crystal; space group; system; functional; remark; result
Mg2Cd2TeSe3; No. 5; magnesium-site vacancy (V_Mg); r2SCAN+rVV10 with HSE06 band edges; further charges may be stable; "zero phonon line (electron capture at charge -1) 0.95 eV; relaxation energy (electron capture at charge -1) 0.39 eV; mean phonon energy (electron capture at charge -1) 18 meV; lower bound on the Huang Rhys factor (electron capture at charge -1) 21.3; classical barrier to nonradiative capture (electron capture at charge -1) 0.20 eV; emission peak if radiative (electron capture at charge -1) 0.56 eV"
Rb2Gd4Cu4S9; C2/m; (001) surface, ending in Cu over S; r2SCAN meta-GGA; -; outer atoms move out from slab middle (Cu) -0.60 Å
MgZn2N2; P-3m1; (0001) surface, ending in Zn over N; r2SCAN meta-GGA; -; "filled surface states above valence top 0.11 eV; tensile surface stress averaged over directions 2.3 N/m"
MgAs2; No. 98; carbon on the arsenic site (C_As), in the growth environment that most promotes this defect; r2SCAN with HSE06 band edges; -; formation energy with Fermi level in mid gap 3.33 eV
Sc3AlO; Pm-3m; (110) surface, ending in ScAlO over 2 Sc and, on the other side, ending in 2 Sc over ScAlO; r2SCAN meta-GGA; -; "mean surface energy 1.66 J/m²; mean tensile surface stress averaged over directions 1.6 N/m"
Li2Pt(IO3)6; P3; S on O's site, site 3d at 0.53 0.39 0.32, in equilibrium with the phases into which the crystal would decompose; r2SCAN with HSE06 band edges; further charges may be stable; "formation energy with Fermi level at valence band top (charge +2) 4.72 eV; formation energy with Fermi level at valence band top (charge +1) 6.41 eV; formation energy with Fermi level at valence band top (charge 0) 8.04 eV"
C2H5AgN2O5; P21/c; (010) surface, ending in 2 O over H; r2SCAN+rVV10; -; tensile surface stress averaged over directions 0.2 N/m
Li3BN2; P21/c; B vacancy; r2SCAN with HSE06 band edges; -; "transition level above valence band (+3/+2) 0.34 eV; transition level below conduction band (+3/+2) 4.37 eV; transition level above valence band (+2/+1) 1.33 eV; transition level below conduction band (+2/+1) 3.37 eV; transition level above valence band (+1/0) 2.63 eV; transition level below conduction band (+1/0) 2.07 eV"
MgCd2ZnSe4; No. 82; lithium on the cadmium site (Li_Cd), Wyckoff 2c, x = 0, y = 0.5, z = 0.25; r2SCAN+rVV10 with HSE06 band edges; further charges may be stable; "transition level above valence band (0/-1) 0.38 eV; transition level below conduction band (0/-1) 1.84 eV"
YUSe4; No. 12; -; r2SCAN+rVV10; -; volume 29.9 Å³ per atom
AgSnO(PO4); No. 15; silver-site vacancy (V_Ag); r2SCAN with HSE06 band edges; further charges may be stable; emission width at 300 K (electron capture at charge 0) 0.63 eV
LaTa3O9; No. 62; tantalum-site vacancy (V_Ta), Wyck. 4a, frac. coords. 0 0 0; r2SCAN with HSE06 band edges; -; "transition level above valence band (+3/+2) 0.56 eV; transition level below conduction band (+3/+2) 3.74 eV; transition level above valence band (0/-1) 1.52 eV; transition level below conduction band (0/-1) 2.78 eV; transition level above valence band (-1/-5) 1.82 eV; transition level below conduction band (-1/-5) 2.48 eV"
WRh3 (10-11) surface; No. 194; outermost layer WRh, subsurface 2 Rh; r2SCAN meta-GGA; -; work function 4.61 eV
SbAs3Se6; No. 11; nickel on the arsenic site (Ni_As), site multiplicity 2, Wyckoff letter e, coordinates 0.59 0.25 0.63; r2SCAN+rVV10 with HSE06 band edges; -; "unpaired electrons (charge +1) 0.00; unpaired electrons (charge 0) 1; unpaired electrons (charge -1) 2; unpaired electrons (charge -3) 0.00"
Fe8Pt (100) surface; No. 139; outermost layer 3 Fe, subsurface Fe2Pt; r2SCAN meta-GGA; -; work function 3.79 eV
Sr5Al2Sb6; Pnma; Sn on Sb's site, site 4c at 0.5 0.25 0.91; r2SCAN+rVV10 with HSE06 band edges; -; emission width at 300 K (electron capture at charge 0) 0.23 eV
apatite-type Sr10(PO4)6S; -; neutral oxygen-site vacancy (V_O), at (0.1, 0.38, 0.07), Wyckoff 6g, in the O-rich regime; r2SCAN meta-GGA; -; "unrelaxed formation energy 5.48 eV; change of net moment 0.0 μB"
BaxSr1−xO (x = 0.246); No. 225; random substitutional alloy; r2SCAN meta-GGA; -; formation energy -2.90 eV per atom
Sr2BN2F; Pnma; (100) surface, ending in Sr over F; r2SCAN meta-GGA; -; surface energy 1.04 J/m²
Ca3SnS4 (001) surface; No. 123; outermost layer CaS, subsurface CaS and CaS, from the bulk band edges; r2SCAN meta-GGA; -; electron affinity 2.38 eV
cubic Sc2O3; No. 206; defect pair of magnesium on the scandium site and magnesium on the scandium site (Mg_Sc–Mg_Sc); PBE0; "the host may rearrange around Mg_Sc–Mg_Sc(+2); the host may rearrange around Mg_Sc(+1)"; binding energy (positive if they attract) (Mg_Sc(+1) + Mg_Sc(+1) → Mg_Sc–Mg_Sc(+2)) 0.89 eV
Ca(SCN)2; No. 15; native calcium interstitial (Ca_i); HSE06 hybrid DFT; further charges may be stable; "transition level above valence band (+2/0) 2.54 eV; transition level below conduction band (+2/0) 2.06 eV"
InGaAs2; I-42d; (001) surface, ending in half a plane of As over InGa, from the bulk band edges; HSE06 hybrid DFT; -; ionization potential 5.28 eV
BaAl4O7 (110) surface; No. 15; outermost layer AlO, subsurface O; r2SCAN meta-GGA; -; surface energy 1.42 J/m²
MgO; Fm-3m; Na on Mg's site; HSE06 hybrid DFT; -; "transition level above valence band (0/-1) 0.28 eV; transition level below conduction band (0/-1) 6.26 eV"
Sn4O(PO4)2; No. 14; -; r2SCAN meta-GGA; -; formation energy -1.91 eV per atom
GaP; -; interstitial indium (In_i) diffusion, charge state +1; RPA+ on r2SCAN's orbitals; -; migration barrier (in all three dimensions) 1.08 eV
α-Y2TiO5 (001) surface; -; outermost layer O, subsurface Y, from the bulk band edges; HSE06 hybrid DFT; -; ionization potential 6.83 eV
BaSi(PO4)2; C2/m; Al on Si's site; r2SCAN with HSE06 band edges; further charges may be stable; "zero phonon line (electron capture at charge 0) 5.90 eV; relaxation energy (electron capture at charge 0) 1.59 eV; mean phonon energy (electron capture at charge 0) 94 meV; lower bound on the Huang Rhys factor (electron capture at charge 0) 16.9; classical barrier to nonradiative capture (electron capture at charge 0) 2.90 eV; emission peak if radiative (electron capture at charge 0) 4.30 eV"
MgBe2N2 (10-11) surface; No. 164; outermost layer Be, subsurface N, from the bulk band edges; r2SCAN meta-GGA; -; electron affinity -0.74 eV
Si1−xGex (x = 0.755); No. 227; random substitutional alloy; HSE06 hybrid DFT; -; calculated band gap 1.05 eV
LuNbxTa1−xO4 (x = 0.25); No. 15; random substitutional alloy; r2SCAN meta-GGA; -; "mean nearest neighbour distances (Nb–O) 1.89 Å; mean nearest neighbour distances (Ta–O) 1.90 Å"